First-principles data

rev-vdW-DF2 run on α-cristobalite SiO2(101) with 4.9 single silanols per nm², band of the Si-O stretch of OH bonded to Hf and Si (one mode per cell) at the reacting site after the step O-H* + Hf(OMe)4 → O-Hf(OMe)3* + MeOH, 1.6 nm² cell (remark: such values missed their lab check in r2SCAN+rVV10; the product may have lower forms) finished: harmonic wavenumber = 822 cm-1